Relaxed structures from a DFT study of P on Si's site next to S on C's site in SiC (P63mc)

They can include metastable forms and reference structures, such as a clean host or a free molecule. Learned potentials proposed many of the starting structures, and made any amorphous part.

A periodic cell (C199PSSi199, charge +1), relaxed in HSE06:
400
Lattice="15.3638 0 0 -7.6819 13.3055 0 0 0 20.1123" pbc="T T T"
Si 9.218 0.001 -0.002
Si 12.291 0.001 -0.002
Si -1.537 2.662 -0.001
Si 7.682 2.662 -0.001
Si 10.755 2.662 -0.001
Si -3.073 5.322 -0.001
Si -0.001 5.323 -0.001
Si 3.073 5.323 -0.001
Si 6.146 5.323 -0.001
Si 9.218 5.322 -0.001
Si 1.536 7.984 -0.002
Si 4.609 7.984 -0.002
Si 3.073 10.646 -0.002
C -0.002 0.001 1.882
C 3.073 0.001 1.881
C 6.147 0.001 1.882
C 9.218 0.001 1.885
C 12.291 0.001 1.885
C -1.537 2.661 1.886
C 1.535 2.662 1.882
C 4.61 2.662 1.882
C 7.682 2.661 1.886
C 10.755 2.661 1.886
C -3.073 5.321 1.886
C 0 5.322 1.885
C 3.073 5.322 1.885
C 6.146 5.322 1.885
C 9.218 5.321 1.886
C -1.536 7.981 1.882
C 1.536 7.984 1.884
C 4.609 7.984 1.884
C 7.681 7.981 1.882
C 10.755 7.981 1.882
C -3.072 10.643 1.881
C 0.002 10.645 1.882
C 3.073 10.645 1.884
C 6.144 10.645 1.882
C 9.217 10.643 1.881
Si -0.001 1.775 2.511
Si 3.073 1.779 2.502
Si 6.146 1.775 2.511
Si 9.218 1.774 2.513
Si 12.291 1.774 2.513
Si -1.536 4.434 2.513
Si 1.536 4.436 2.511
Si 4.609 4.436 2.511
Si 7.682 4.434 2.513
Si 10.755 4.434 2.513
Si -3.072 7.094 2.51
Si 0.001 7.095 2.51
Si 3.073 7.097 2.51
Si 6.144 7.095 2.51
Si 9.218 7.094 2.51
Si -4.609 9.754 2.5
Si -1.532 9.754 2.501
Si 1.537 9.757 2.51
Si 4.608 9.757 2.51
Si 7.677 9.754 2.501
Si -6.148 12.419 2.5
Si -3.071 12.419 2.5
Si 0.001 12.419 2.51
Si 3.073 12.419 2.512
Si 6.144 12.419 2.51
C 0.001 1.773 4.405
C 3.073 1.782 4.394
C 6.145 1.773 4.405
C 9.217 1.774 4.407
C 12.292 1.774 4.407
C -1.536 4.434 4.406
C 1.537 4.435 4.404
C 4.609 4.435 4.404
C 7.681 4.434 4.406
C 10.755 4.434 4.406
C -3.072 7.094 4.405
C 0.002 7.094 4.403
C 3.073 7.097 4.401
C 6.143 7.094 4.403
C 9.217 7.094 4.405
C -1.526 9.75 4.392
C 7.672 9.75 4.392
C -4.609 9.753 4.396
C 1.538 9.756 4.403
C 4.607 9.756 4.403
C -6.148 12.417 4.395
C -3.071 12.417 4.395
C 0 12.417 4.404
C 3.073 12.419 4.406
C 6.145 12.417 4.404
Si 3.073 0.014 4.984
Si 6.148 0 5.02
Si 9.219 0.001 5.025
Si 12.29 0.001 5.025
Si 15.361 0 5.02
Si -1.536 2.661 5.027
Si 1.535 2.664 5.024
Si 4.61 2.664 5.024
Si 7.681 2.661 5.027
Si 10.755 2.66 5.026
Si 0.001 5.32 5.025
Si 3.073 5.325 5.021
Si 6.144 5.32 5.025
Si 9.218 5.319 5.025
Si 12.291 5.319 5.025
Si -1.532 7.977 5.019
Si 1.538 7.982 5.023
Si 4.607 7.982 5.023
Si 7.677 7.977 5.019
Si 10.755 7.977 5.019
Si -3.058 10.633 4.984
Si 0.005 10.643 5.019
Si 3.073 10.644 5.023
Si 6.14 10.643 5.019
Si 9.203 10.633 4.984
C 3.073 0.006 6.88
C 9.217 -0.001 6.914
C 12.292 -0.001 6.914
C -1.533 2.66 6.915
C 1.54 2.658 6.914
C 4.605 2.658 6.914
C 7.678 2.66 6.915
C 10.755 2.66 6.913
C -3.072 5.319 6.913
C 0.004 5.32 6.911
C 3.073 5.327 6.903
C 6.142 5.32 6.911
C 9.217 5.319 6.913
C -1.532 7.978 6.909
C 1.538 7.983 6.91
C 4.607 7.983 6.91
C 7.677 7.978 6.909
C 10.755 7.979 6.915
C -3.054 10.628 6.881
C 0.002 10.64 6.909
C 3.073 10.643 6.911
C 6.143 10.64 6.909
C 9.2 10.628 6.881
C -7.679 13.302 6.915
C -1.539 13.302 6.915
Si -4.609 11.517 7.302
Si 1.539 0.886 7.529
Si 4.607 0.886 7.529
Si 7.682 0.888 7.541
Si 10.755 0.887 7.541
Si 13.827 0.888 7.541
Si 0.002 3.549 7.549
Si 6.143 3.549 7.549
Si 9.217 3.544 7.542
Si 12.292 3.544 7.542
Si 3.073 3.561 7.539
Si -1.532 6.201 7.539
Si 1.538 6.21 7.54
Si 4.607 6.21 7.54
Si 7.678 6.201 7.539
Si 10.755 6.198 7.541
Si -3.066 8.852 7.529
Si 0.005 8.865 7.538
Si 3.073 8.87 7.54
Si 6.14 8.865 7.538
Si 9.211 8.852 7.529
Si -1.525 11.528 7.529
Si 1.54 11.531 7.538
Si 4.606 11.531 7.538
Si 7.67 11.528 7.529
C 1.524 0.904 9.431
C 4.622 0.904 9.431
C 7.668 0.884 9.433
C 10.755 0.886 9.433
C 13.841 0.884 9.433
C 9.217 3.541 9.434
C 12.293 3.541 9.434
C 0.001 3.558 9.439
C 3.073 3.59 9.419
C 6.144 3.558 9.439
C -1.533 6.195 9.431
C 1.534 6.217 9.434
C 4.611 6.217 9.434
C 7.678 6.195 9.431
C 10.755 6.199 9.433
C -3.054 8.826 9.429
C 9.199 8.826 9.429
C 0.004 8.866 9.434
C 3.073 8.873 9.434
C 6.141 8.866 9.434
C -1.509 11.518 9.431
C 1.544 11.534 9.431
C 4.601 11.534 9.431
C 7.655 11.518 9.431
S -4.609 11.582 9.457
Si 9.216 0.003 10.057
Si 12.293 0.003 10.057
Si -1.528 2.665 10.058
Si 1.557 2.7 10.087
Si 4.588 2.7 10.087
Si 7.673 2.665 10.058
Si 10.755 2.659 10.057
Si 0.004 5.321 10.058
Si 3.073 5.342 10.057
Si 6.141 5.321 10.058
Si 9.215 5.312 10.057
Si 12.294 5.312 10.057
Si -1.51 7.947 10.06
Si 7.656 7.947 10.06
Si 1.541 7.982 10.059
Si 4.604 7.982 10.059
Si 10.755 7.959 10.062
Si -2.88 10.511 10.131
Si 9.025 10.512 10.131
Si 0.035 10.634 10.06
Si 3.073 10.644 10.057
Si 6.11 10.634 10.06
Si -1.536 13.298 10.066
Si 7.682 13.298 10.066
P 3.073 0.754 10.334
C 0.002 0.002 11.942
C 6.143 0.002 11.942
C 9.217 0.001 11.941
C 12.292 0.001 11.941
C 7.685 2.661 11.943
C 10.755 2.66 11.942
C 13.824 2.661 11.943
C -3.073 5.32 11.941
C -0.003 5.331 11.944
C 3.073 5.329 11.946
C 6.148 5.331 11.944
C 9.218 5.32 11.941
C -1.532 7.979 11.945
C 1.537 7.987 11.945
C 4.608 7.987 11.945
C 7.677 7.979 11.945
C 10.755 7.976 11.941
C 0.005 10.643 11.945
C 3.073 10.647 11.942
C 6.14 10.643 11.945
C 3.073 0.003 11.971
C 1.509 2.692 11.971
C 4.637 2.692 11.971
C -3.056 10.626 11.963
C 9.201 10.626 11.963
Si -0.006 1.788 12.582
Si 3.073 1.827 12.564
Si 6.151 1.788 12.582
Si 9.219 1.776 12.572
Si 12.29 1.776 12.572
Si -1.534 4.436 12.574
Si 7.68 4.436 12.574
Si 10.755 4.433 12.572
Si 1.529 4.454 12.587
Si 4.616 4.454 12.587
Si -3.069 7.089 12.575
Si 0.005 7.096 12.578
Si 3.073 7.1 12.577
Si 6.141 7.096 12.577
Si 9.214 7.089 12.575
Si -4.609 9.739 12.579
Si -1.511 9.74 12.598
Si 7.656 9.74 12.598
Si 1.543 9.757 12.577
Si 4.603 9.757 12.577
Si -6.158 12.415 12.57
Si -3.061 12.415 12.57
Si 0.004 12.419 12.575
Si 3.073 12.42 12.572
Si 6.141 12.419 12.575
C -0.001 1.776 14.469
C 3.073 1.793 14.468
C 6.146 1.776 14.469
C 9.218 1.776 14.463
C 12.291 1.776 14.463
C -1.535 4.437 14.464
C 1.536 4.447 14.474
C 4.609 4.447 14.474
C 7.681 4.437 14.464
C 10.755 4.436 14.463
C -3.072 7.097 14.464
C 0 7.1 14.467
C 3.073 7.102 14.467
C 6.145 7.1 14.467
C 9.217 7.097 14.464
C -4.609 9.758 14.461
C -1.533 9.757 14.474
C 1.537 9.76 14.466
C 4.608 9.76 14.466
C 7.678 9.757 14.474
C -6.142 12.422 14.455
C -3.077 12.422 14.455
C -0.001 12.42 14.463
C 3.073 12.421 14.462
C 6.146 12.42 14.463
Si -0.001 0.004 15.085
Si 3.073 0.017 15.079
Si 6.146 0.004 15.085
Si 9.219 0.003 15.085
Si 12.29 0.003 15.085
Si -1.537 2.663 15.087
Si 1.537 2.669 15.089
Si 4.608 2.669 15.089
Si 7.682 2.663 15.087
Si 10.755 2.662 15.085
Si -3.073 5.321 15.086
Si -0.001 5.326 15.091
Si 3.073 5.33 15.094
Si 6.146 5.326 15.091
Si 9.218 5.321 15.086
Si -1.535 7.981 15.092
Si 1.537 7.986 15.089
Si 4.608 7.986 15.089
Si 7.68 7.981 15.092
Si 10.755 7.981 15.087
Si -6.145 10.648 15.086
Si -3.073 10.648 15.086
Si 0.004 10.648 15.091
Si 3.073 10.648 15.088
Si 6.141 10.648 15.091
C 0.001 0.001 16.969
C 3.073 0.003 16.965
C 6.144 0.001 16.969
C 9.218 0.002 16.97
C 12.291 0.002 16.97
C -1.537 2.663 16.971
C 1.534 2.666 16.974
C 4.611 2.666 16.974
C 7.682 2.663 16.971
C 10.755 2.662 16.97
C -3.073 5.323 16.971
C -0.002 5.325 16.974
C 3.073 5.326 16.976
C 6.147 5.325 16.974
C 9.218 5.323 16.971
C -4.609 7.985 16.969
C -1.537 7.984 16.973
C 1.536 7.986 16.973
C 4.609 7.986 16.973
C 7.682 7.984 16.973
C -6.145 10.647 16.968
C -3.073 10.647 16.968
C 0.001 10.647 16.973
C 3.073 10.647 16.971
C 6.145 10.647 16.973
Si 1.536 0.891 17.597
Si 4.609 0.891 17.597
Si 7.682 0.889 17.598
Si 10.755 0.889 17.599
Si 13.827 0.889 17.598
Si 9.219 3.549 17.6
Si 12.29 3.549 17.6
Si -0.001 3.551 17.601
Si 3.073 3.551 17.601
Si 6.147 3.551 17.601
Si -1.538 6.209 17.602
Si 1.536 6.211 17.602
Si 4.61 6.211 17.602
Si 7.683 6.209 17.602
Si 10.755 6.209 17.599
Si -3.073 8.872 17.598
Si 0 8.872 17.601
Si 3.073 8.872 17.601
Si 6.145 8.872 17.601
Si 9.218 8.872 17.598
Si -4.609 11.536 17.596
Si -1.536 11.534 17.598
Si 1.537 11.534 17.6
Si 4.608 11.534 17.6
Si 7.681 11.534 17.598
C 1.536 0.888 19.488
C 4.609 0.888 19.488
C 7.682 0.888 19.489
C 10.755 0.888 19.49
C 13.827 0.888 19.489
C -0.002 3.549 19.491
C 3.073 3.55 19.492
C 6.147 3.549 19.491
C 9.219 3.549 19.491
C 12.29 3.549 19.491
C -1.537 6.209 19.491
C 1.536 6.21 19.493
C 4.61 6.21 19.493
C 7.683 6.209 19.491
C 10.755 6.209 19.49
C -3.073 8.871 19.488
C 0 8.871 19.491
C 3.073 8.872 19.491
C 6.146 8.871 19.491
C 9.218 8.871 19.488
C -4.609 11.533 19.487
C -1.536 11.532 19.489
C 1.537 11.533 19.49
C 4.608 11.533 19.49
C 7.682 11.532 19.489
Si -0.001 0.002 20.107
Si 3.073 0.002 20.106
Si 6.146 0.002 20.107
Si 1.535 2.663 20.108
Si 4.61 2.663 20.108
Si -4.609 7.982 20.107
Si -1.537 7.983 20.108
Si 7.682 7.983 20.108
Si -6.146 10.645 20.106
Si -3.073 10.645 20.106
Si 0.001 10.646 20.108
Si 6.144 10.646 20.108

A periodic cell (C199PSSi199, charge +3), relaxed in DD-r2SCAN (15.1% exact exchange):
400
Lattice="15.3472 0 0 -7.6736 13.291 0 0 0 20.0951" pbc="T T T"
Si 9.208 0.001 -0.001
Si 12.277 0.001 -0.001
Si -1.536 2.659 -0.002
Si 7.674 2.659 -0.002
Si 10.742 2.658 0
Si -3.07 5.316 -0.001
Si 0 5.317 -0.001
Si 3.069 5.318 -0.001
Si 6.138 5.317 -0.001
Si 9.208 5.316 -0.001
Si 1.535 7.975 0
Si 4.603 7.975 0
Si 3.069 10.633 0
C 3.069 0.002 1.879
C 6.14 0.001 1.881
C 9.208 0.001 1.885
C 12.277 0.001 1.885
C 15.345 0.001 1.881
C -1.536 2.658 1.884
C 1.532 2.66 1.881
C 4.606 2.66 1.881
C 7.673 2.658 1.884
C 10.742 2.658 1.885
C -3.07 5.316 1.884
C -0.001 5.316 1.884
C 3.069 5.316 1.885
C 6.138 5.316 1.884
C 9.208 5.316 1.884
C -1.535 7.972 1.881
C 1.534 7.975 1.884
C 4.603 7.975 1.884
C 7.673 7.972 1.881
C 10.742 7.972 1.88
C -3.068 10.632 1.879
C 0.002 10.634 1.882
C 3.069 10.634 1.885
C 6.136 10.634 1.882
C 9.206 10.632 1.879
Si -0.002 1.774 2.505
Si 3.069 1.78 2.493
Si 6.14 1.774 2.505
Si 9.208 1.773 2.509
Si 12.276 1.773 2.509
Si -1.535 4.43 2.508
Si 1.534 4.432 2.507
Si 4.604 4.432 2.507
Si 7.673 4.43 2.508
Si 10.742 4.43 2.509
Si -3.069 7.086 2.505
Si 0.001 7.087 2.507
Si 3.069 7.089 2.508
Si 6.137 7.087 2.507
Si 9.207 7.086 2.505
Si -4.605 9.743 2.492
Si -1.529 9.743 2.495
Si 1.536 9.746 2.507
Si 4.602 9.746 2.507
Si 7.667 9.743 2.495
Si -6.143 12.406 2.491
Si -3.066 12.406 2.491
Si 0.001 12.406 2.506
Si 3.069 12.406 2.509
Si 6.137 12.406 2.506
C 0 1.772 4.403
C 3.069 1.785 4.389
C 6.138 1.772 4.403
C 9.208 1.772 4.403
C 12.277 1.772 4.403
C -1.535 4.43 4.402
C 1.534 4.431 4.403
C 4.603 4.431 4.403
C 7.673 4.43 4.402
C 10.742 4.43 4.402
C -3.069 7.088 4.401
C 0.002 7.087 4.401
C 3.069 7.088 4.402
C 6.136 7.087 4.401
C 9.207 7.088 4.401
C -4.605 9.744 4.391
C -1.524 9.74 4.389
C 1.536 9.746 4.401
C 4.602 9.746 4.401
C 7.662 9.74 4.389
C -6.142 12.405 4.39
C -3.068 12.405 4.39
C -0.002 12.405 4.405
C 3.069 12.405 4.404
C 6.14 12.405 4.405
Si 3.069 0.019 4.953
Si 6.141 0.003 5.01
Si 9.21 0.002 5.018
Si 12.275 0.002 5.018
Si 15.344 0.003 5.01
Si 1.531 2.664 5.01
Si 4.606 2.664 5.01
Si 7.676 2.66 5.017
Si 10.742 2.659 5.018
Si 13.809 2.66 5.017
Si -0.001 5.316 5.016
Si 3.069 5.319 5.017
Si 6.139 5.316 5.016
Si 9.208 5.314 5.017
Si 12.277 5.314 5.017
Si -1.531 7.967 5.011
Si 1.536 7.974 5.017
Si 4.602 7.974 5.017
Si 7.669 7.967 5.011
Si 10.742 7.968 5.01
Si -3.052 10.62 4.963
Si 0.007 10.632 5.012
Si 3.069 10.633 5.017
Si 6.131 10.632 5.012
Si 9.19 10.62 4.963
C 0.006 0 6.92
C 3.069 0.016 6.866
C 6.132 0 6.92
C 9.206 0.001 6.909
C 12.279 0.001 6.909
C -1.534 2.658 6.908
C 1.538 2.658 6.912
C 4.6 2.658 6.912
C 7.672 2.658 6.908
C 10.742 2.658 6.907
C -3.07 5.316 6.907
C 0.002 5.315 6.906
C 3.069 5.318 6.907
C 6.136 5.315 6.906
C 9.207 5.316 6.907
C -4.605 7.974 6.91
C -1.532 7.973 6.904
C 1.535 7.974 6.906
C 4.602 7.974 6.906
C 7.669 7.973 6.904
C -3.052 10.621 6.874
C 0.001 10.631 6.905
C 3.069 10.632 6.905
C 6.136 10.631 6.904
C 9.19 10.621 6.874
Si -4.605 11.515 7.209
Si 1.537 0.895 7.5
Si 4.601 0.895 7.5
Si 7.678 0.891 7.532
Si 10.742 0.889 7.533
Si 13.807 0.891 7.532
Si -0.005 3.547 7.529
Si 6.143 3.547 7.529
Si 9.21 3.543 7.533
Si 12.275 3.543 7.533
Si 3.069 3.556 7.53
Si -1.534 6.196 7.529
Si 1.534 6.204 7.532
Si 4.603 6.204 7.532
Si 7.672 6.196 7.529
Si 10.742 6.193 7.532
Si -3.063 8.843 7.515
Si 9.201 8.843 7.515
Si 0.006 8.856 7.53
Si 3.069 8.86 7.533
Si 6.132 8.856 7.53
Si -1.518 11.517 7.517
Si 1.54 11.52 7.529
Si 4.598 11.52 7.529
Si 7.656 11.517 7.517
C 7.658 0.887 9.426
C 10.742 0.888 9.425
C 13.827 0.887 9.426
C -0.001 3.539 9.424
C 6.139 3.539 9.424
C 9.207 3.542 9.425
C 12.278 3.542 9.425
C 3.069 3.558 9.428
C -1.532 6.189 9.423
C 1.533 6.204 9.426
C 4.605 6.204 9.426
C 7.669 6.189 9.423
C 10.742 6.201 9.426
C -3.058 8.837 9.422
C 9.196 8.837 9.422
C 0.004 8.858 9.426
C 3.069 8.862 9.426
C 6.134 8.858 9.426
S -4.605 11.539 9.423
C -1.504 11.518 9.424
C 1.545 11.523 9.423
C 4.593 11.523 9.423
C 7.642 11.518 9.424
C 1.581 0.888 9.452
C 4.557 0.888 9.452
Si 9.212 0.002 10.051
Si 12.273 0.002 10.051
P 3.069 0.256 10.144
Si 1.531 2.721 10.068
Si 4.607 2.721 10.068
Si 7.678 2.662 10.053
Si 10.742 2.659 10.051
Si 13.807 2.662 10.053
Si 0.004 5.317 10.051
Si 3.069 5.337 10.053
Si 6.134 5.317 10.051
Si 9.208 5.309 10.051
Si 12.277 5.309 10.051
Si -1.504 7.938 10.053
Si 7.642 7.938 10.053
Si 1.542 7.972 10.052
Si 4.596 7.972 10.052
Si 10.742 7.953 10.062
Si 0.05 10.623 10.055
Si 3.069 10.631 10.051
Si 6.088 10.623 10.055
Si -1.513 13.284 10.073
Si 7.651 13.284 10.073
Si -2.817 10.486 10.155
Si 8.954 10.486 10.155
C 3.069 0.027 11.892
C 6.143 0.004 11.935
C 9.208 0.002 11.931
C 12.277 0.002 11.931
C 15.342 0.004 11.935
C -1.536 2.66 11.932
C 1.531 2.669 11.937
C 4.607 2.669 11.937
C 7.674 2.66 11.932
C 10.742 2.659 11.932
C -3.07 5.316 11.931
C -0.002 5.318 11.932
C 3.069 5.321 11.935
C 6.139 5.318 11.932
C 9.208 5.316 11.931
C -1.532 7.972 11.934
C 1.535 7.975 11.934
C 4.603 7.975 11.934
C 7.67 7.972 11.934
C 10.742 7.972 11.933
C 0.005 10.632 11.935
C 3.069 10.635 11.932
C 6.133 10.632 11.935
C -3.056 10.625 11.96
C 9.194 10.625 11.96
Si -0.01 1.785 12.573
Si 3.069 1.835 12.592
Si 6.148 1.785 12.573
Si 9.211 1.775 12.567
Si 12.274 1.775 12.567
Si -1.537 4.433 12.568
Si 1.532 4.45 12.575
Si 4.606 4.45 12.575
Si 7.675 4.433 12.568
Si 10.742 4.429 12.567
Si -3.066 7.08 12.571
Si 0.006 7.086 12.571
Si 3.069 7.093 12.57
Si 6.131 7.086 12.571
Si 9.204 7.08 12.571
Si -4.605 9.722 12.58
Si -1.5 9.727 12.601
Si 1.544 9.744 12.572
Si 4.594 9.744 12.572
Si 7.638 9.727 12.601
Si -6.175 12.407 12.571
Si -3.035 12.407 12.571
Si 0.015 12.404 12.573
Si 3.069 12.406 12.567
Si 6.122 12.404 12.573
C -6.133 12.41 14.439
C -3.076 12.41 14.439
C -0.001 1.775 14.451
C 3.069 1.773 14.453
C 6.139 1.775 14.451
C 9.208 1.773 14.451
C 12.277 1.773 14.451
C -1.535 4.432 14.452
C 1.534 4.433 14.455
C 4.603 4.433 14.455
C 7.673 4.432 14.452
C 10.742 4.431 14.451
C -3.069 7.089 14.453
C 0 7.089 14.454
C 3.069 7.09 14.454
C 6.137 7.089 14.454
C 9.207 7.089 14.453
C -4.605 9.747 14.451
C -1.531 9.746 14.466
C 1.535 9.747 14.454
C 4.602 9.747 14.454
C 7.668 9.746 14.466
C -0.001 12.405 14.453
C 3.069 12.406 14.451
C 6.139 12.405 14.453
Si 3.069 0.003 15.081
Si 6.143 0.005 15.077
Si 9.211 0.003 15.078
Si 12.274 0.003 15.078
Si 15.342 0.005 15.077
Si 1.528 2.665 15.082
Si 4.61 2.665 15.082
Si 7.678 2.662 15.078
Si 10.742 2.66 15.077
Si 13.807 2.662 15.078
Si -0.003 5.318 15.081
Si 3.069 5.321 15.082
Si 6.14 5.318 15.081
Si 9.209 5.315 15.078
Si 12.276 5.315 15.078
Si -1.533 7.968 15.085
Si 1.535 7.975 15.081
Si 4.602 7.975 15.081
Si 7.671 7.968 15.085
Si 10.742 7.968 15.08
Si -3.069 10.631 15.079
Si 0.007 10.635 15.086
Si 3.069 10.635 15.08
Si 6.131 10.635 15.086
Si 9.207 10.631 15.079
C 0.001 0 16.953
C 3.069 0.001 16.953
C 6.137 0 16.953
C 9.208 0.001 16.956
C 12.277 0.001 16.956
C -1.535 2.659 16.956
C 1.535 2.659 16.956
C 4.603 2.659 16.956
C 7.673 2.659 16.956
C 10.742 2.659 16.957
C -3.07 5.317 16.957
C -0.001 5.317 16.958
C 3.069 5.318 16.959
C 6.138 5.317 16.958
C 9.208 5.317 16.957
C -4.605 7.975 16.956
C -1.535 7.974 16.96
C 1.534 7.975 16.959
C 4.603 7.975 16.959
C 7.672 7.974 16.96
C -6.139 10.635 16.953
C -3.07 10.635 16.953
C 0.001 10.634 16.96
C 3.069 10.634 16.958
C 6.137 10.634 16.96
Si 1.533 0.888 17.585
Si 4.605 0.888 17.585
Si 7.675 0.888 17.585
Si 10.742 0.888 17.587
Si 13.81 0.888 17.585
Si -0.002 3.546 17.587
Si 3.069 3.547 17.588
Si 6.14 3.546 17.587
Si 9.209 3.545 17.587
Si 12.276 3.545 17.587
Si -1.536 6.201 17.589
Si 1.534 6.204 17.589
Si 4.604 6.204 17.589
Si 7.674 6.201 17.589
Si 10.742 6.201 17.587
Si -3.069 8.86 17.585
Si 0.001 8.861 17.589
Si 3.069 8.862 17.589
Si 6.137 8.861 17.589
Si 9.207 8.86 17.585
Si -4.605 11.52 17.585
Si -1.533 11.52 17.586
Si 1.536 11.521 17.589
Si 4.602 11.521 17.589
Si 7.671 11.52 17.586
C 1.534 0.887 19.472
C 4.604 0.887 19.472
C 7.673 0.887 19.473
C 10.742 0.887 19.475
C 13.812 0.887 19.473
C -0.001 3.545 19.474
C 3.069 3.545 19.474
C 6.139 3.545 19.474
C 9.208 3.544 19.475
C 12.277 3.544 19.475
C -1.535 6.202 19.475
C 1.534 6.203 19.476
C 4.604 6.203 19.476
C 7.673 6.202 19.475
C 10.742 6.202 19.474
C -3.07 8.861 19.472
C 0 8.861 19.475
C 3.069 8.862 19.476
C 6.138 8.861 19.475
C 9.208 8.861 19.472
C -4.605 11.52 19.471
C -1.535 11.52 19.472
C 1.535 11.52 19.475
C 4.603 11.52 19.475
C 7.673 11.52 19.472
Si 3.069 0.002 20.087
Si 6.14 0.001 20.09
Si 15.345 0.001 20.09
Si 1.533 2.66 20.091
Si 4.605 2.66 20.091
Si -4.605 7.973 20.09
Si -1.534 7.973 20.091
Si 7.672 7.973 20.091
Si -3.069 10.632 20.088
Si 0.002 10.634 20.092
Si 6.136 10.634 20.092
Si 9.207 10.632 20.088
